DFT results

Compound & System & Method & Remark & Relative energy of the singlet (triplet taken as zero) [kJ mol⁻¹] \\
\hline
gaseous Mo(HCOO)Br3 & - & PBE0-D3(BJ)//ωB97X-D3(BJ) & the singlet is spin-contaminated, so the true gap may be twice this & 36.4 \\
gaseous Ni(CH3CH(CH3)O)(tmeda)Cl & tmeda: tetramethylethylenediamine & ωB97M-V//ωB97X-D3(BJ) & - & 40.5 \\